Simulation summary

zinc-blende GaP (F-43m), Sn on P's site | DD-RSH-CAM (remark: this method missed its lab check on levels) | ZPL (e⁻ capture at q = 0): 1.50 eV | reorganization energy for electron capture by the q = 0 defect: 0.29 eV | ⟨ħω⟩ (e⁻ capture, initial q = 0): 32 meV | lower bound to the Huang-Rhys S factor for electron capture at a centre in charge state 0: 9.0 | classical nonradiative multiphonon (NMP) barrier for electron capture in charge state 0: 1.28 eV | luminescence band maximum for radiative capture of an electron by the defect with charge 0: 1.21 eV
2H-AlN, strontium dopant on an aluminum site (Sr_Al) | DD-RSH-CAM (remark: a lower state may be missing; this method missed its lab check on levels) | ZPL (e⁻ capture at q = 0): 4.41 eV | reorganization energy for electron capture by the q = 0 defect: 0.84 eV | ⟨ħω⟩ (e⁻ capture, initial q = 0): 74 meV | lower bound to the Huang-Rhys S factor for electron capture at a centre in charge state 0: 11.4 | classical nonradiative multiphonon (NMP) barrier for electron capture in charge state 0: 3.78 eV | luminescence band maximum for radiative capture of an electron by the defect with charge 0: 3.57 eV
rutile F2Mg, copper in an interstitial position (Cu_i) | HSE06 (remark: a lower state may be missing; this method missed its lab check on levels) | ZPL (e⁻ capture at q = +2): 5.86 eV | reorganization energy for electron capture by the q = +2 defect: 2.27 eV | ⟨ħω⟩ (e⁻ capture, initial q = +2): 62 meV | lower bound to the Huang-Rhys S factor for electron capture at a centre in charge state +2: 36.6 | classical nonradiative multiphonon (NMP) barrier for electron capture in charge state +2: 1.42 eV | luminescence band maximum for radiative capture of an electron by the defect with charge +2: 3.59 eV
zincite (OZn), platinum dopant on a zinc site (Pt_Zn) | DD-RSH-CAM | ZPL (e⁻ capture at q = +2): 2.31 eV | reorganization energy for electron capture by the q = +2 defect: 1.03 eV | ⟨ħω⟩ (e⁻ capture, initial q = +2): 64 meV | classical nonradiative multiphonon (NMP) barrier for electron capture in charge state +2: 0.39 eV | luminescence band maximum for radiative capture of an electron by the defect with charge +2: 1.27 eV | emission linewidth at room temperature for electron capture by the +2 charge state: 0.66 eV
rhombohedral MoS2, aluminum in an interstitial position (Al_i) | DD-RSH-CAM (remark: a lower state may be missing; a less sure level; this method missed its lab check on levels) | ZPL (e⁻ capture at q = +2): 0.92 eV | reorganization energy for electron capture by the q = +2 defect: 0.03 eV | luminescence band maximum for radiative capture of an electron by the defect with charge +2: 0.90 eV | emission linewidth at room temperature for electron capture by the +2 charge state: 0.09 eV
ordered Sc0.125Al0.875N (No. 8), silicon dopant on an aluminum site (Si_Al), ordered compound, not a random alloy, Wyckoff site 4b, 4 × N at d_avg = 1.89 Å | DD-RSH-CAM (remark: a lower state may be missing; a charge may not be stable; this method missed its lab check on levels) | ZPL (h⁺ capture at q = 0): 5.75 eV | lattice relaxation energy for hole capture by the 0 charge state: 1.27 eV | mean energy of the phonons coupled to hole capture by a centre of charge 0: 77 meV | Huang–Rhys factor (lower bound) for hole capture in the 0 charge state: 16.4 | classical NMP hole-capture barrier (initial charge state 0): 3.96 eV | PL band maximum ħω_max for radiative capture of a VBM hole in charge state 0: 4.48 eV
rhombohedral LiNbO3 (No. 161), molybdenum dopant on a lithium site (Mo_Li) | DD-RSH-CAM (remark: an unsure finite-size correction; a charge may not be stable) | ZPL (h⁺ capture at q = +4): 3.18 eV | lattice relaxation energy for hole capture by the +4 charge state: 1.53 eV | mean energy of the phonons coupled to hole capture by a centre of charge +4: 74 meV | Huang–Rhys factor (lower bound) for hole capture in the +4 charge state: 20.6 | classical NMP hole-capture barrier (initial charge state +4): 0.45 eV | PL band maximum ħω_max for radiative capture of a VBM hole in charge state +4: 1.66 eV
C (No. 227), sodium in an interstitial position (Na_i) | DD-RSH-CAM (remark: the carriers may be the host's own; a lower state may be missing; this method missed its lab check on levels) | ZPL (h⁺ capture at q = 0): 4.09 eV | lattice relaxation energy for hole capture by the 0 charge state: 1.29 eV | mean energy of the phonons coupled to hole capture by a centre of charge 0: 59 meV | Huang–Rhys factor (lower bound) for hole capture in the 0 charge state: 21.7 | classical NMP hole-capture barrier (initial charge state 0): 1.53 eV | PL band maximum ħω_max for radiative capture of a VBM hole in charge state 0: 2.81 eV